First-principles data

HISS run on nitrogen substituting for oxygen in amorphous indium zinc oxide with In:Zn = 5:1, at an O site with original In–O bond lengths of 2.06, 2.13 and 2.24 Å, EF at the CBM, referenced to ½N2 and ½O2 (remark: a learned potential made the glass; not checked against measurements, and a related check on crystals missed; one site in one model; includes a lasting rearrangement of the glass) finished: charged-state formation energy (q = +1) = 4.81 eV
HSE run on interstitial Cl in amorphous InGaZnO4 of low density (5.53 g/cm³), at a site where it rests at charge -1 as a chloride ion, with Cl bonded to Zn at 2.28 Å, Zn at 2.63 Å, Fermi level at the conduction band minimum, against ½Cl2 (remark: a learned potential made the glass; not checked against measurements; one site in one model) finished: charged-state formation energy (q = -1) = -0.89 eV